First-principles data

Q: What does r²SCAN give for Zr2PdN (Cmcm)?
A: The shortest Zr–N distance is 2.25 angstrom and the nearest-neighbour spacing d(Pd–Pd) is 2.73 angstrom.

Task: estimate the r2SCAN+rVV10 result for Tl4HgF4 (I4/m).
Answer: shortest Tl–F distance 2.47 angstrom and shortest Hg–F distance 3.17 angstrom

Task: estimate the r²SCAN result for Ti3SnB (P63/mmc).
Answer: shortest Ti–B distance 2.17 angstrom and shortest Ti–Sn distance 3.00 angstrom

Task: estimate the r²SCAN result for Sc3ZrCu8 (P3m1).
Answer: nearest-neighbour spacing d(Cu–Cu) 2.49 angstrom, shortest Sc–Cu distance 2.84 angstrom and shortest Zr–Cu distance 2.89 angstrom